Computed values

O4SrTe, (100)-cut slab, thickness ≈ 8 Å, S substituted for the outermost O by DFT (PBEsol) => WF 5.28 eV
ordered ZrSe0.5S0.5 (space group #7) by DFT (PBEsol) => aggregate shear-wave velocity VS 3.652 km s⁻¹, ΘD (elastic) 456.7 K